Computed values

Task: estimate the transition-state theory on optB88-vdW//r2SCAN+rVV10 result for the reaction O-H* + RuO4 → O-RuO3(OH)* at a full inhibitor layer of 2,2,6,6-tetramethyl-3,5-heptanedione (enol) (bound by Hthd + OH* → C11H19O2* + H2O; 1.4 per nm²), less one molecule per cell, on amorphous SiO₂ with 4.1 OH/nm² (in-plane cell area 1.45 nm², pressure of the gas 10 Pa) (remark: not checked against measurements; one patch of a glass that a learned potential made; the product can fall back, so it assumes a further step that takes 1 s; the slab has a lower form; with estimated vibrations).
Answer: log10 of the net rate per site in s⁻¹, ignoring competing reactions (150 °C) -18.4, log10 of the net rate per site in s⁻¹, ignoring competing reactions (250 °C) -17.2 and log10 of the net rate per site in s⁻¹, ignoring competing reactions (350 °C) -16.4